missing oxygen atom with 2 added hydrogen atoms near the GaN(0001)/HfO2 interface, 0.8 Å inside the a-HfO2 layer, measured from interface 1 with the Ga-face (0001) of GaN by HISS (remark: one site in one model; the passivant doesn't stay bonded at the defect; includes a wider rearrangement of the stack; the same calculation in HSE06 missed its lab check) => thermodynamic charge transition level ε(+4/+2) referenced to the GaN valence band maximum 1.49 eV
the aqueous cleavage of the Si-O bond of SiF3-OSiH3 (a cluster model of SiO2) by F⁻, no further explicit waters, etchant at 1 mol/L, associative path by ωB97M-V/C-PCM//B3LYP-D4 (remark: this method missed its lab check; the change with temperature is unreliable; rough, as its top isn't a saddle; with so few waters the barrier may be far off) => log10 k (Eyring, per bond, k in s⁻¹, 80 °C, 1 M etchant) -11.6
single Ta adatom on free-standing pristine monolayer h-BN under 2% biaxial tensile strain, at the transition state for crossing the sheet by r2SCAN+rVV10 => ΔE_def(sheet) 12.22 eV
(0001) face of hexagonal-phase La2O3 after hydroxylation, with OH at an areal density of 10.0 nm⁻², Cl atom (bonded to 2 La of the surface; accepting 2 H bonds from O) of reacted HCl (split into Cl (on La) and H (on O)), coverage 0.83 × 10¹⁴ cm⁻² by HSE06 ΔSCF on r2SCAN+rVV10 geometries (remark: its lab check passed, but had no case like this; one of several forms of this termination; the surface is metastable, as it has a lower form; other products may be lower; a little less sure, as it converged slowly) => Cl 2p3/2 binding energy (referenced to the vacuum level of the adsorbate-free surface, calibrated to one measured line) 201.68 eV
gas-phase ligand exchange between SiHCl3 and In(CH3)3 to form SiHCl2CH3 and In(CH3)2Cl by transition-state theory with Eckart tunneling on PW6B95-D3(BJ)//ωB97X-D3(BJ) (remark: not checked against measurements) => common logarithm of the high-pressure limiting rate coefficient in cm³ molecule⁻¹ s⁻¹ at 100 °C -26.4, common logarithm of the high-pressure limiting rate coefficient in cm³ molecule⁻¹ s⁻¹ at 200 °C -24.1, common logarithm of the high-pressure limiting rate coefficient in cm³ molecule⁻¹ s⁻¹ at 300 °C -22.6, common logarithm of the high-pressure limiting rate coefficient in cm³ molecule⁻¹ s⁻¹ at 400 °C -21.6
rutile GeO2 (P42/mnm) with Mo on 2.08% of the Ge sites (7.5×10²⁰ cm⁻³), periodic array of neutral dopants, at the undoped r2SCAN lattice, no spin-orbit coupling by TASK on r2SCAN geometries (remark: not checked against measurements) => dopant scattering strength for electrons 1.07 eV from the band edge at scattering vector 0.62 Å⁻¹, as rms matrix element times cell volume 35 eV Å³
Si2CN4 (space group Aea2), Nb_{C} by DD-RSH-CAM (remark: less sure for a partly filled d or f shell; this method missed its lab check) => (2+/+) level relative to the valence band maximum 1.25 eV, (2+/+) level's depth below the conduction band minimum 6.21 eV, (+/-) level relative to the valence band maximum 4.29 eV, (+/-) level's depth below the conduction band minimum 3.17 eV
adsorbed CH3 on Ru(0001) with preadsorbed O at 11.8 atoms/nm², slab area 1.02 × 10⁻¹⁴ cm² per cell by rev-vdW-DF2 (remark: this method missed its lab check on clean surfaces) => energy of adsorption (negative = exothermic) -1.60 eV, ΔE_ads relative to the clean surface (positive = weaker adsorption) 0.88 eV